Simulation summary

According to r2SCAN ΔSCF, an O atom (of a hydroxyl; neighbours Zn at 2.00 Å (which has 3 O), Zn at 2.02 Å (5 O), In at 2.16 Å (6 O); H at 1.010 Å; 1.01 Å from the defect) at interstitial H (charge -1; as a hydroxyl; nearest metals Zn at 2.3 Å, Zn at 2.4 Å, In at 2.7 Å, Zn at 2.7 Å and Zn at 2.8 Å) in amorphous In-Zn-O with In:Zn = 1:3 (remark: a learned potential made the glass; it may ionize in a larger cell; metals trap two of the electrons, and in HSE06 such forms are almost never as stable as charge +1; without the cell's charged background, about 0.2 eV higher per unit of positive charge) has a ΔBE(O 1s) relative to the O mean in the defect-free film of 0.50 eV.
According to HSE06 ΔSCF on r2SCAN+rVV10 geometries, an O atom (in C4H9O; bonded to C, and to Si of the surface) of reacted butanal (turned into C4H9O (with H from the slab, on Si)) on (100)-oriented Si0.5Ge0.5 in the 2×1 dimer reconstruction with one chemisorbed H at every dimer atom (adsorption density 0.82 nm⁻²) (remark: not checked against measurements; one random arrangement of the alloy; other products may be lower) has a core-level O 1s binding-energy shift (relative to O bonded to C in gaseous butanal) of -2.07 eV.